Calculated properties

formula  case  functional  remark  onset of the O K-edge absorption (where the cross-section reaches 0.25 Mb) [eV]  centroid of the O K-edge absorption (over 528 to 548 eV) [eV]  peak energy of the O K-edge absorption (1st of 3 peaks) [eV]  peak energy of the O K-edge absorption (2nd of 3 peaks) [eV]  peak energy of the O K-edge absorption (3rd of 3 peaks) [eV]
amorphous InGaZnO4 (cooled at 3 K/ps)  O atom (neighbours Ga at 1.81 Å (which has 4 O), Ga at 1.89 Å (4 O), In at 2.15 Å (6 O)), defect-free, quenched sample 5, 1 eV broadening, energy scale calibrated to ZnO's measured peak  r2SCAN with half a core hole  such values missed their lab check; a learned potential made the glass  532.64  539.03  534.7  537.0  540.9